LDA predicts that RbZnP in P-6m2 has an elastic Debye temperature of 304.1 K.
SevenNet-l3i5 (machine-learned potential) predicts that Zr3P4 in I-43d has a longitudinal speed of sound in a polycrystal of 6.221 km/s, a transverse speed of sound in a polycrystal of 2.835 km/s and an elastic Debye temperature of 365.8 K.
GGA-PBEsol gives Pt5FeV2 in Cmmm (remark: doubtful) a density of states within about 0.2 eV of the Fermi level of 0.862 states/eV per atom, a spin polarisation near the Fermi level of -47.89 % and a largest spin moment on one atom of 2.673 μB.
HSE12 gives Zn2AgHf in Fm-3m a bulk modulus of 108 GPa.
MS-PBEl gives Ga2F3 in C2/m (remark: doubtful) a hole mass (harmonic mean over directions) of 2.164 m_e.
HSE06 predicts that Sc2FeZn4Ge2 in I4/mmm (spins ferromagnetic) (remark: doubtful: it includes the strain energy of another functional's geometry) has a formation energy of -0.36 eV/atom.
HSEsol predicts that TlHgCsCl6 in P312 (+3% uniaxial strain parallel to [11-20]) has a computed smallest direct gap of 3.215 eV.
r2SCAN+SOC gives ZrCuAu2Te4 in I-42m a volume of 30.3 Å³/atom.